Calculated properties

| formula | symmetry | system | functional | remark | theoretical energy band gap [eV] |
|---|---|---|---|---|---|
| Ni<sub>3</sub>Pd<sub>2</sub>GeSi<sub>3</sub> | Amm2, orthorhombic | (0 1 0) slab, slab thickness = 10.7 Å | HSEsol | - | 0.00 |
| Cd3HgO4 | Pmn21 | (110) surface, 9.6 Å film | r²SCAN+D3(BJ)-ATM | - | 0.74 |
| PoBiBr | P3m1 | sheet, 3 layers | HISS+SOC | doubtful: so small a gap may close between the k-points | 0.07 |
| Ir<sub>5</sub>MoTi<sub>4</sub> | P4/mmm, tetragonal | (1 1 0) slab, slab thickness = 8.1 Å | r²SCAN | - | 0.00 |
| SnPd<sub>5</sub>Mg<sub>6</sub> | Immm, orthorhombic | (0 0 1) slab, slab thickness = 13.3 Å | r²SCAN+D3(BJ)-ATM | - | 0.00 |
| SnFeNbLi | F-43m, cubic | (1 1 0) slab, slab thickness = 6.5 Å | GGA-PBEsol | - | 0.00 |
| Sn<sub>2</sub>Ca<sub>6</sub>O | Fm-3m, cubic | (1 1 1) slab, slab thickness = 5.6 Å | r²SCAN | - | 0.00 |
| MgLaSn | I4/mmm | - | OFR2 | - | 0.00 |